{"compound": "gaseous GaMe3(thf)⁻", "system": "doublet, in loosely held pieces, anion of: trimethyl(tetrahydrofuran)gallium", "method": "ωB97X-D3(BJ)", "remark": "the ion is at best metastable", "net atomic charge of gallium in the Hirshfeld scheme [e]": 0.08, "spin population (Hirshfeld) of the gallium atom": 0.68}